DFT results

Q: What does DFT (r2SCAN) give for SnRh₅Mg₄ (P4/mmm, No. 123)?
A: The states at the Fermi level is 0.32 per eV per atom.

Task: estimate the DFT (r2SCAN) result for Zn₂EuBaO₂Se₂ (P3m1, No. 156).
Answer: states at the Fermi level 0.21 per eV per atom

Q: What does r2SCAN+rVV10 give for InSb₂Te (P4/mmm, No. 123)?
A: The states at the Fermi level is 0.48 per eV per atom.

Q: What does DFT (r2SCAN) give for In₂CuAsS₂ (I4̄m2, No. 119)?
A: The states at the Fermi level is 0.004 per eV per atom.

Task: estimate the DFT (r2SCAN) result for Mo₅Sc (Cmmm, No. 65).
Answer: states at the Fermi level 0.52 per eV per atom

Task: estimate the DFT (r2SCAN) result for Mo₈W₂Sc (C2/m, No. 12).
Answer: states at the Fermi level 0.50 per eV per atom

Task: estimate the DFT (r2SCAN) result for Zr₄C₃ (C2/m, No. 12).
Answer: states at the Fermi level 0.32 per eV per atom

Task: estimate the r2SCAN+rVV10 result for InSb2Se (R3m).
Answer: states at the Fermi level 0.40 per eV per atom